{"compound": "nonpolar o-phase (Pbcn) Hf0.5Zr0.5O2 (011) film with 7 layers of metal ions and vacuum on both sides", "system": "indexed with a = 4.9 Å, b = 5.7 Å, c = 5.2 Å, alternating Hf/Zr layers, no adsorbates", "method": "r2SCAN on r2SCAN+rVV10 geometries", "remark": "not checked against measurements", "surface energy (mean of both faces) [J/m²]": 1.72, "relative energy ΔE referenced to monoclinic P21/c bulk [meV per cation]": 694.7, "bulk energy of the parent phase with respect to monoclinic P21/c bulk [meV per cation]": 107.4, "abs(E_vac(top face) − E_vac(bottom face)) [eV]": 0.25}
{"compound": "free-standing HfO2 slab (parent phase: antipolar orthorhombic Pbca, orientation: (100), cation layers: 6)", "system": "indexed with a = 10.0 Å, b = 5.2 Å, c = 5.0 Å, (1×2) surface cell, unpassivated", "method": "LDA on r2SCAN+rVV10 geometries", "remark": "not checked against measurements", "surface energy (mean of both faces) [J/m²]": 2.19, "relative energy ΔE referenced to monoclinic P21/c bulk [meV per cation]": 627.1, "bulk energy of the parent phase with respect to monoclinic P21/c bulk [meV per cation]": 28.9, "abs(E_vac(top face) − E_vac(bottom face)) [eV]": 0.03}
{"compound": "slab model of the monoclinic ZrO2 (-101) surface (P21/c, free-standing, 8 cation layers)", "system": "2 O per face in a 35 Å² surface unit cell, each replaced with 2 F", "method": "r2SCAN on r2SCAN+rVV10 geometries", "remark": "not checked against measurements", "surface energy (mean of both faces, relative to the crystal and free HF and H2O at 0 K) [J/m²]": -0.57, "total energy referenced to the monoclinic (P21/c) bulk crystal and isolated HF and H2O at T = 0 K [meV per cation]": -156.7, "formation energy of the F-substituted slab from the clean slab and HF with loss of H2O, per O replaced by 2 F (negative if favourable) [eV]": -2.245, "abs(E_vac(top face) − E_vac(bottom face)) [eV]": 0.00}